At the HSE06 ΔSCF on r2SCAN geometries level, a Ga atom (neighbours O at 1.82, 1.84 and 1.87 Å; H at 1.59 Å; nearest metal In at 2.87 Å; 1.59 Å from the defect) at an O vacancy holding one H (charge -1; as H on metal; the missing O was bonded to 1 In, 2 Ga and 1 Zn; nearest metals Ga at 1.8 Å, Ga at 2.1 Å, In at 2.3 Å, Zn at 2.4 Å and In at 3.7 Å) in amorphous form of InGaZnO4 (remark: not checked against measurements; a learned potential made the glass; metals trap two of the electrons, and in HSE06 such forms are almost never as stable as charge +1; without the cell's charged background, about 0.2 eV higher per unit of positive charge) shows a core-level Ga 2p binding-energy shift (relative to its element's mean in the defect-free film) of -0.32 eV.